In2Te3, isolated sheet, parallel-stacked bilayer with Te directly above non-interfacial Te
functional: rVV10
work function Φ: 5.3 eV

SiO2 (space group Fd-3m)
functional: DFT-LDA
calculated Eg: 5.3 eV
measured: SiO2 (quartz, P3121): band gap 9.0 eV (approximate)

CrMoN2 (space group P3m1), (2+2) SL
functional: DFT-LDA
near-Fermi-level density of states (DOS, window half-width ≈ 0.4 eV): 0.541 states/eV per atom

Cd2ZnSeSTe (space group Pmm2), (1+1) SL
functional: Stillinger-Weber (force field)
B0: 59 GPa

CdNiS2 (space group P3m1)
functional: DFT (PBE)
near-Fermi-level density of states (DOS, window half-width ≈ 0.4 eV): 0.672 states/eV per atom
spin polarization around the Fermi energy: -33.60 %
largest on-site spin moment: 0.896 μB

NbMoN2 (space group P-3m1)
functional: r2SCAN meta-GGA
near-Fermi-level density of states (DOS, window half-width ≈ 0.4 eV): 0.391 states/eV per atom

Sb2Se2Te, isolated sheet, bilayer, 180° twist, Se on top of Sb
functional: PBE+D3(BJ)
remark: doubtful
ionization energy: 4.6 eV

MgCd2ZnTe4 (space group Cm)
functional: PET-OMat-S (machine-learned potential)
heat of formation: -0.6 eV per atom

NbS2, isolated sheet, double layer, interlayer rotation 180°, S–S eclipsed across the interface
functional: DFT-LDA
near-Fermi-level density of states (DOS, window half-width ≈ 0.2 eV): 0.842 states/eV per atom

CuAgIn5Sn (space group P4mm), (1+1) SL
functional: WC
near-Fermi-level density of states (DOS, window half-width ≈ 0.4 eV): 0.394 states/eV per atom

HgMgSeTe (space group Pmm2)
functional: DFT (PBE)
volume: 32 Å³/atom

InS, isolated sheet, bilayer, 180° twist, S above a hollow site
functional: revPBE
ionization energy: 6.0 eV